DFT results

## platinum(110) (Fm-3m)/copper indium sulfide (110) (I-42d)
r2SCAN+rVV10 with HSE06 band edges results
remark: this method failed a lab check: a barrier's change between two metals on one substrate
electron Schottky barrier: 0.12 eV
hole Schottky barrier: 1.07 eV

## boron nitride (110) (F-43m) deposited on silver(110) (Fm-3m)
r2SCAN+rVV10 results
remark: this method missed its lab check
out-of-plane ε∞ of the film: 4.48

## lanthanum antimonide (100) (Fm-3m) deposited on AlInP2(001) (P-4m2) [zincblende (100)]
r2SCAN+rVV10 results
shortest interatomic distance across the interface: 2.80 Å
interface dipole: -0.65 eV

## I4/mcm W5Si3(101) on Fd-3m HfW2(111)
r2SCAN+rVV10 results
interfacial work of separation: 5.90 J/m²
shortest interatomic distance across the interface: 2.52 Å
Φ(W5Si3) − Φ(HfW2): -0.74 eV

## a-HfSiO4 covered by largely disordered Al3Y, with 4.5 O/nm² at the interface
DFT (r2SCAN) results
remark: a learned potential made the glass
work function of the separated electrode: 3.350 eV

## Pnma Ca2SiO4(100) on Pmn21 Cu2MgSiSe4(110)
r2SCAN+rVV10 with HSE06 band edges results
hole barrier from Ca2SiO4 into Cu2MgSiSe4: -2.43 eV
electron barrier from Cu2MgSiSe4 into Ca2SiO4: 1.38 eV

## P42/n Ag4SiO4(101) on R-3m Bi2Te3(0001)
r2SCAN+rVV10 results
interfacial work of separation: 0.70 J/m²
shortest interatomic distance across the interface: 2.68 Å
interface dipole: 0.61 eV

## scandium monosilicide on a zinc selenide (001) substrate
r2SCAN with HSE06 band edges results
remark: this method failed a lab check: a barrier's change between two contacts on one III–V crystal; this method failed a lab check: a barrier's change between two nitrides or other such compounds on Si or Ge
electron Schottky barrier: 0.70 eV
hole Schottky barrier: 1.59 eV

## silver iodide (110) (F-43m) deposited on lanthanum indate (100) (Pnma)
r2SCAN+rVV10 results
interfacial work of separation: 0.53 J/m²
shortest interatomic distance across the interface: 2.09 Å
interface dipole: 0.82 eV

## calcium hydroxide (0001) (P-3m1) deposited on tungsten(110) (Im-3m)
r2SCAN+rVV10 results
remark: an idealized interface; this method failed its lab check
ion-clamped inverse interfacial capacitance Ci⁻¹: -0.3 m²/F
EOT increase with ions held fixed: -0.1 Å

## AlGaP (Al content 31.25%)/gallium phosphide heterojunction on GaP(001)
HSE06 + SOC results
electron barrier from Al0.3125Ga0.6875P into GaP: 0.182 eV
hole barrier from Al0.3125Ga0.6875P into GaP: -0.181 eV
calculated Eg(Al0.3125Ga0.6875P): 2.218 eV
calculated Eg(GaP): 2.218 eV

## AuSn(0001) (P6_3/mmc) deposited on GST(0001) (P-3m1)
r2SCAN+rVV10 results
shortest interatomic distance across the interface: 2.96 Å
interface dipole: 0.24 eV

## silicon/SiGe (Ge content 34.375%) heterojunction on Si0.65625Ge0.34375(001)
HSE06 + SOC results
electron barrier from Si into Si0.65625Ge0.34375: 0.292 eV
hole barrier from Si into Si0.65625Ge0.34375: -0.186 eV
calculated Eg(Si): 0.896 eV
calculated Eg(Si0.65625Ge0.34375): 1.002 eV

## titanium aluminide (110) (P4/mmm) deposited on CuPN2(101) (I-42d)
r2SCAN+rVV10 results
remark: this method failed a lab check: work of separation
interfacial work of separation: 3.42 J/m²

## tin(100) (I4_1/amd) deposited on yttrium scandate (001) (Pnma)
r2SCAN+rVV10 results
shortest interatomic distance across the interface: 2.20 Å
interface dipole: 0.78 eV

## La(111) on Ti-ended Ti2AlC(0001) (211 MAX structure)
r2SCAN+rVV10 results
interfacial work of separation: 2.82 J/m²
adhesion energy Wad (capped at twice the metal's surface energy): 1.70 J/m²
contact angle (CA): 0 °
equilibrium interfacial distance d0: 2.92 Å